Simulation summary

DD-PBE0 on HSE06 geometries gives Tc_Si in Si-I (charge +1, spin 1, about Td symmetry, nucleus: Tc with 4 Si at 2.41 to 2.42 Å, part of the defect and with the most spin) (remark: not fully relaxed) a net spin on the atom (in its Voronoi cell) of 1.692 electrons.
DD-PBE0 on HSE06 geometries predicts that C on Si's site next to interstitial O in α-quartz SiO2 (space group P3221) (charge +1, spin 1/2, about C1 symmetry, nucleus: Si with 4 O at 1.61 Å, 3.2 Å from the atom with the most spin) has a net spin on the atom (in its Voronoi cell) of 0.000 electrons.
PBEsol on HSE06 geometries predicts that La_Hf in baddeleyite-type HfO₂ (charge 0, spin 1/2, about C1 symmetry, nucleus: La with 7 O at 2.24 to 2.44 Å, part of the defect, 2.36 Å from the atom with the most spin) has a net spin on the atom (in its Voronoi cell) of 0.028 electrons.
PBEsol on HSE06 geometries gives N on C's site next to interstitial N in 4H-SiC (space group P63mc) (4H polytype, charge +1, spin 1/2, on the quasi-cubic site of C, about Cs symmetry, nucleus: Si with 4 C at 1.80 to 1.88 Å, 1.8 Å from the atom with the most spin, mean of 2 alike) a net spin on the atom (in its Voronoi cell) of 0.012 electrons.